Crystal & System & Theory & Distance from the Ta solute to the nearest Al atom [Å] & Distance from the Ta solute to the nearest Ni atom [Å] & Q$_{Bader}$(Ta solute) [e] & Voronoi atomic volume of segregated Ta [Å^3] \\
\hline
Ni-site Ta at the [1$\bar{1}$0] symmetric tilt Σ3 (111) grain boundary in CsCl-type NiAl & lowest-energy site, one solute atom per 0.57 nm² & DFT (r2SCAN) & 2.61 & 2.65 & -0.41 & 13.1 \\